Simulation summary

We ran r²SCAN+rVV10 on iPrOH adsorbed on bare bixbyite In2O3(111) (coverage 0.56 per nm², intact) and found that its shortest O_ads–In_surf bond distance is 2.39 Å, its minimum H···O distance of the O–H···O hydrogen bonds donated by the adsorbate is 1.77 Å, its largest change in O-H bond length on adsorption is 0.035 Å and its largest change in C-O bond length on adsorption is 0.017 Å.